crystal, space group, system, method, remark, result
SrNi3Si2, P6/mmm, -, optB88-vdW, -, DOS near E_F (about ±0.2 eV) 0.670 states/eV per atom
SnMn2CdO6, R3, on the lattice of ZnMn2SnO6, GGA-PBEsol, without LO-TO splitting, top zone-centre optical mode 609 cm^-1
CsRbMg2P2, P4mm, -, DD-RSH-CAM, -, calculated E_g^dir 2.488 eV
PtMn2Cr, P4/mmm, -, PBEsol+DMFT, -, calculated E_g 0.00 eV
BaAuAs, P-6m2, -, HSE, -, bulk modulus K 56 GPa
SnZn2SiAs4, I-42m, "+1.6% biaxial strain in the (001) plane, other dimensions held", GGA-PBEsol, -, strain energy 5.291 meV per atom; average in-plane stress (tensile positive) 2.235 GPa
Ga3Cu2La, P6/mmm, -, HSEsol, -, lowest optical phonon frequency at Γ (imaginary shown as negative) 88.15 cm^-1
ZnRb2SiTe4, I-42m, -, GGA-PBEsol, -, electron band mass 0.34 m0
ZnMg5O6, P-3m1, -, rSCAN, doubtful: it includes the strain energy of another functional's geometry, heat of formation -2.81 eV/atom
Ga3IrY2, Cm, -, r²SCAN, -, calculated E_g 0.00 eV
MnScAgCl6, P312, on the lattice of KScMnCl6, r²SCAN, -, lowest optical phonon frequency at Γ (imaginary shown as negative) -45.92 cm^-1
PdNiMnSe6, P312, -, r2SCAN+rVV10, not the ground state, atomic volume 19.7 Å3/atom